Computed values

LiSrP₃O₉(010) surface [P-1, #2] (terminated by O over O, O and P, from the bulk band edges) was studied in HSE06, where its EA equals 1.91 eV.
Dilute B(Ge) in orthorhombic MnCoGe was studied in r²SCAN, where its solution energy E_sol at solute saturation equals 1.00 eV, its solute relaxation volume equals -10.6 Å³ per solute atom and its μ_solute equals -0.2 Bohr magnetons.
Cl on O's site in Ba2WO3F4 [Cc] (site 4a at 0.06 0.41 0.18) was studied in DD-RSH-CAM, where its charge-state transition level (0/1+) referenced to the VBM equals 4.61 eV, its charge-state transition level (0/1+) under the CBM equals 2.79 eV, its charge-state transition level (1-/0) referenced to the VBM equals 6.64 eV and its charge-state transition level (1-/0) under the CBM equals 0.76 eV.
Within r²SCAN with HSE06 band edges, Zrᵢ in hafnium zirconate (HfZrO₄) [P-1, #2] (remark: further charges may be stable) is found to have a charge-state transition level (0/1+) referenced to the VBM of 4.58 eV and a charge-state transition level (0/1+) under the CBM of 0.80 eV.
Within r²SCAN, V(Pt) (q = 0) in MnP-type platinum monosilicide (at the Pt-rich extreme) is found to have a formation energy of the unrelaxed defect of 2.54 eV and a change in net magnetic moment of 0.0 Bohr magnetons.
SrHf(BO₃)₂(10-14) surface [R-3, #148] (terminated by O over O and SrHfB₂O₂, from the bulk band edges) was studied in r²SCAN, where its EA equals 1.13 eV.
pseudo-scheelite caesium perrhenate(001) surface (terminated by O over O and Re) was studied in r²SCAN, where its E − E_VBM of occupied surface states equals 0.13 eV and its half the trace of the surface stress tensor (tensile positive) equals 0.1 N/m.
Within r²SCAN with HSE06 band edges, Cu(Zn) in CuZn₃InS₅ [P1, #1] (at (0.99, 0.4, 0.79), Wyckoff 1a) (remark: further charges may be stable) is found to have a number of unpaired electrons (q = 0) of 1 and a number of unpaired electrons (q = -1) of 0.00.